{"compound": "aqueous oxidation of the Si-As bond of SiH2(OH)-AsH2 (a cluster model of arsenic-doped silicon) by peracetic acid", "system": "reactants plus 3 explicit H2O, etchant conc. 1 M, multistep oxidative route", "method": "ωB97M-V/C-PCM//B3LYP-D4", "remark": "this method missed its lab check; the change with temperature is unreliable; B3LYP-D4 and ωB97M-V disagree, so the saddle may be misplaced", "decadic logarithm of the Eyring–Polanyi rate per bond in s⁻¹ at 80 °C with etchant at 1 mol dm⁻³": -3.0}
{"compound": "triclinic ordered Hf₀.₅Zr₀.₅O₂", "space_group": "P-1", "system": "bismuth substitutional on zirconium (BiZr), ordered phase of the alloy", "method": "r2SCAN with HSE06 band edges", "remark": "spin-orbit coupling matters here, and is left out; the host's gap may be too narrow; this method missed its lab check", "(+/−) charge transition level above the VBM [eV]": 1.94, "(+/−) charge transition level below the CBM [eV]": 3.44}
{"compound": "4H-SiC", "space_group": "P63mc", "system": "interstitial B, net spin 0 μB at charge +3 and 1 μB at charge +2, in a metastable form at charge +2", "method": "DD-r2SCAN", "remark": "one vibration describes it poorly; from an extrapolated curve; such barriers missed their lab check, and real ones can be far lower", "classical barrier to electron trapping by the defect in charge state +3, from configuration-coordinate curves [eV]": 0.09, "Marcus barrier for electron capture in charge state +3 [eV]": 0.11, "hole capture barrier from Marcus theory (initial charge state +2) [eV]": 0.01}
{"compound": "(benzene)(1,3-cyclohexadiene)ruthenium adsorbed on hydroxylated anatase TiO2(001), with 4.7 terminal OH per nm²", "system": "molecularly adsorbed at 0.78 per nm²", "method": "r2SCAN+rVV10", "remark": "the real surface's reconstruction is left out", "nearest nonbonded approach of adsorbate Ru to surface H [angstrom]": 2.52, "largest change in Ru–C bond distance upon adsorption [angstrom]": 0.060, "largest adsorption-induced change in C-C bond length [angstrom]": 0.013}
{"compound": "bare Co(0001) surface", "system": "band of the up-and-down vibration of H bonded to three Co (one mode per cell) at the reacting site after the step EtSH → SEt* + H* (EtSH dissociates at a bond to H), cell area 0.8 nm²", "method": "DFT-PBEsol", "remark": "such values missed their lab check in r2SCAN+rVV10; the product may have lower forms", "harmonic normal-mode frequency [cm⁻¹]": 1212}
{"compound": "a-SiO₂ (4.1 OH/nm²)", "system": "tricarbonyl(trimethylenemethane)ruthenium adsorbed on a full inhibitor layer of butanoic acid (bound by nPrCOOH + OH* → C4H7O2* + H2O; 3.4 per nm²), A = 1.45 nm², P = 10 Pa", "method": "transition-state theory on HSE06-D3(BJ)//r2SCAN+rVV10", "remark": "not checked against measurements; one patch of a glass that a learned potential made; the slab has a lower form; with estimated vibrations", "log10 of the equilibrium site occupancy (fraction of sites) by the intact molecule at 250 °C, neglecting reactions": -7.9}
{"compound": "tetragonal Re-Al compound Re₂Al", "space_group": "I4/mmm", "system": "off-center substitutional C at the Al site", "method": "DFT-PBEsol", "remark": "not checked against measurements", "E_f − E_f,min for C sites, Re-rich limit bounded by zero native defect formation energy [eV]": 0.53, "E_f − E_f,min for C sites, Al-rich limit bounded by zero native defect formation energy [eV]": 2.38, "formation energy relative to the most stable C site, at the midpoint of the chemical potential range [eV]": 1.45}
{"compound": "cyclo-CH₂CH₂CH₂CHCH adsorbed on Mo(110)", "method": "detailed balance with unit sticking on RPBE//rev-vdW-DF2", "remark": "the same calculation in rev-vdW-DF2 missed its lab check on binding energies", "log10 of the desorption rate constant in s⁻¹ at 200 °C": 11.8, "log10 of the desorption rate constant in s⁻¹ at 300 °C": 12.8, "log10 of the desorption rate constant in s⁻¹ at 400 °C": 13.6}
{"compound": "the reaction NH3* + Cl* → NH2* + HCl* on Al-terminated γ-TiAl(110)", "method": "harmonic transition-state theory on rev-vdW-DF2", "remark": "this method missed its lab check on barriers; a lower minimum lies just before the saddle", "lg(kf/s⁻¹) at 200 °C, site-normalised, unit coverages": -1.5, "lg(kf/s⁻¹) at 300 °C, site-normalised, unit coverages": 0.9, "lg(kf/s⁻¹) at 400 °C, site-normalised, unit coverages": 2.6}
{"compound": "a-HfO₂ (6.7 OH/nm²)", "system": "surface O atom (bonded to S of the adsorbate; accepting an H bond from O; 0.9 Å above the adsorbate-free surface's top heavy atom) beside reacted SOCl2 (split into ClO2S (with O from the slab, on Hf) and Cl (on Hf)), coverage 0.84 × 10¹⁴ cm⁻²", "method": "r2SCAN+rVV10", "remark": "one small patch, and a learned potential made the glass; other products may be lower", "O–S bond length to the adsorbate [angstrom]": 1.47, "H···A contact length of the accepted hydrogen bond (D = O) [angstrom]": 1.55}
{"compound": "gas-phase reaction MoCl5(NCMe) → MoCl5 + MeCN", "system": "NCMe: acetonitrile", "method": "a collision-limit estimate on ωB97M-V//PBE0-D3(BJ)", "remark": "not checked against measurements", "log10 of an upper bound on the high-pressure rate constant in s⁻¹ at 200 °C": 11.4, "log10 of an upper bound on the high-pressure rate constant in s⁻¹ at 300 °C": 12.5}
{"compound": "initially clean Si(100)-p(2×2) buckled-dimer surface with F at a coverage of 13.5 × 10¹⁴ cm⁻²", "system": "one impact of a neutral 25 eV Ar atom, incident along the normal, aimed at a point 0.1 Å from the middle of the widest gap between the top atoms, on a line that passes 1.44 Å from F 0.5 Å below the top and 0.89 Å from Si 3.5 Å below the top, slab at 0 K", "method": "r2SCAN+rVV10 on r2SCAN geometries", "remark": "not checked against measurements; a longer run might end differently; one trajectory, not a mean", "lasting change in total energy on going from the undisturbed target and free incident particle to the relaxed target plus any departed particles at rest [eV]": 2.46}
{"compound": "perovskite-type GdScO₃", "system": "(001)-oriented film under +2% biaxial strain, space group P21/m", "method": "r2SCAN+rVV10", "remark": "not checked against measurements; 4f levels left out", "normalized projection of the VBM onto O atoms": 0.95, "scandium character of the conduction-band-edge states": 0.78, "gadolinium character of the conduction-band-edge states": 0.16, "oxygen character of the conduction-band-edge states": 0.06}
{"compound": "F-43m InP host with tellurium incorporated at 3.7% of the phosphorus lattice positions (7.3×10²⁰ cm⁻³)", "system": "ordered neutral dopants, r2SCAN+rVV10 lattice parameters of the pristine host, spin-orbit coupling neglected", "method": "HSE06 on r2SCAN geometries", "remark": "not checked against measurements", "rigid-band Fermi level above the CBM of the pristine host at the same electron density [eV]": 1.006, "DOS at the Fermi level in the rigid-band approximation (undoped host, same electron density) [per eV per cm³]": 4.7e+21}
{"compound": "Ga₂O₃ with an amorphous structure", "system": "O vacancy holding one H (charge 0; as H on metal; the missing O was bonded to 3 Ga; nearest metals Ga at 2.2 Å, Ga at 2.4 Å, Ga at 2.6 Å, Ga at 3.1 Å and Ga at 3.3 Å)", "method": "HSE06 on r2SCAN geometries", "remark": "not checked against measurements; a learned potential made the glass; this form is never the stable one in HSE06", "standard deviation of the complete electron paramagnetic resonance line shape from hyperfine coupling to indium, gallium and hydrogen nuclei [mT]": 184.5, "rms width of the whole ESR spectrum from In, Ga and H hyperfine coupling with the dominant nucleus omitted [mT]": 2.3, "fractional spin participation ratio in a supercell of approximately 180 atoms": 0.014}
{"compound": "amorphous SiOₓ with x = 1.75 (modelled as Si40O70)", "system": "one H2O molecule, at one cell's bottleneck, in a ring of 7 Si and 6 O atoms, centred 2.37 Å from the nearest atom of the undisturbed glass, closest contact H to O 1.94 Å", "method": "PBE0-D3(BJ) on r2SCAN+rVV10 geometries", "remark": "not checked against measurements; the glass is a bond-switching model", "gas permeation barrier, taken as the maximum insertion energy along the easiest path through the glass with respect to the free gas [eV]": 0.07, "diffusion barrier (highest point on the lowest-barrier path through the glass, relative to the lowest-energy site) [eV]": 0.59}
{"compound": "bare TiN(100)", "system": "reaction SiH3(NSi2H6) → SiH2(NSi2H6)* + H*, 1.16 nm² cell", "method": "r2SCAN+rVV10", "remark": "not checked against measurements", "reaction energy to the adsorbed products, relative to the separated reactants [eV]": -1.28}
{"compound": "nucleophilic cleavage by F⁻ of the Si–N bond in the Si(NH₂)₂F-NH₂ cluster model of Si3N4 in aqueous media", "system": "with 3 extra explicit water molecules and 1 M etchant, via an associative route", "method": "r2SCAN-D4/SMD//B3LYP-D4", "remark": "this method missed its lab check; ωB97M-V's Si-N barriers are far below those from measured etch rates", "Gibbs energy of activation at 25 °C taken as the largest increase from the reactants or any preceding minimum [kJ/mol]": 82.7, "decadic logarithm of the Eyring–Polanyi rate per bond in s⁻¹ at 25 °C with etchant at 1 mol dm⁻³": -1.7}
{"compound": "rock salt ScSe", "method": "DFT-PBEsol", "remark": "the lattice has imaginary phonons at 295 K in one or more functionals", "cell parameter a [angstrom]": 5.396, "lab value": "a = 5.398 Å (NaCl type, 298 K)"}
{"compound": "aqueous cleavage of the Si-Si bond of SiH2(OH)-SiH2BH3⁻ (a cluster model of boron-doped silicon) by OH⁻", "system": "with 3 extra explicit water molecules and 1 M etchant, via an associative route", "method": "r2SCAN-D4/SMD//B3LYP-D4", "remark": "this method missed its lab check; continuum solvation is poor at so high a charge", "Gibbs free energy of the reactant complex relative to the separated reactants at 25 °C [kJ/mol]": -1.9, "Gibbs free energy of the first transition state (Si-O bond formation and H transfer) relative to the separated reactants at 25 °C [kJ/mol]": 45.5, "ΔG for forming the first intermediate, an adduct, from the separate reactants at 25 °C [kJ/mol]": 38.8, "G(TS2) − G(separated reactants) for the Si–Si bond-breaking step at 25 °C [kJ/mol]": 92.0, "Gibbs energy of the 2nd intermediate with respect to the infinitely separated reactants at 25 °C (bond ruptured, new group attached to the centre) [kJ/mol]": 59.6, "free energy of the H-transfer transition state TS3 relative to the isolated reactants at 25 °C [kJ/mol]": 54.8}
{"compound": "amorphous In-Ga-Zn-O (In:Ga:Zn = 3:1:2)", "system": "In atom (neighbours O at 2.09, 2.09, 2.10 and 2.19 Å; nearest metal In at 2.98 Å; 2.17 Å from the defect) at an O vacancy (charge +1; the missing O was bonded to 3 In and 1 Ga; nearest metals In at 2.0 Å, In at 2.2 Å, In at 2.3 Å, Ga at 2.9 Å and Zn at 3.2 Å)", "method": "HSE06 on r2SCAN geometries", "remark": "a learned potential made the glass; this form is never the stable one in HSE06", "s-channel spin population in the atom's projector augmented-wave sphere [electrons]": 0.039, "spin-up minus spin-down p occupancy of the atom's PAW sphere [electrons]": 0.042, "d spin density integrated over the atom's PAW sphere [electrons]": 0.015}
{"compound": "gas-phase dissociative electron attachment e⁻ + InCl2(OEt) → InCl(OEt) + Cl⁻", "method": "ωB97M-V//ωB97X-D3(BJ)", "remark": "not checked against measurements", "thermodynamic threshold energy at 0 K [eV]": 0.16}
{"compound": "bare Cu(111) surface", "system": "reaction Ru(EtCp)2 → C14H17Ru* + H* (by C-H scission; Ru(EtCp)2 = bis(ethylcyclopentadienyl)ruthenium) at a full inhibitor layer of acetylacetone (enol) (bound by Hacac → C5H7O2* + ½ H2; 2.7 per nm²), 1.48 nm² supercell", "method": "r2SCAN+rVV10", "remark": "not checked against measurements; an unconfirmed saddle; the inhibitors move aside, over an unknown barrier", "transition-state level, with the zero of energy at the separated reactants [eV]": 1.01, "activation energy from the adsorbed state [eV]": 1.72, "ΔETS = ETS(with inhibitor) − ETS(without inhibitor), best site on each surface [eV]": 1.05}
{"compound": "Si3N4 on Si(001)", "system": "Si atom (bonded to 4 Si at 2.37 to 2.50 Å; 2.4 Å from the defect's centre; 2.3 Å into the Si from the interface) at a Si vacancy with added 2 H (charge -1; spin moment 1 μB; 4.3 Å into the Si from the interface) in a stack", "method": "PBEsol ΔSCF on HSE06 geometries", "remark": "atoms' shifts narrowly missed their lab check; one small model of the interface; the frozen core made Si's shifts 12% too large in test molecules", "initial-state contribution to the Si 2p core-level shift relative to the mean line position inside the defect-free Si [eV]": -0.30, "final-state component of the Si 2p CLS (vs. defect-free Si interior average) [eV]": -0.08}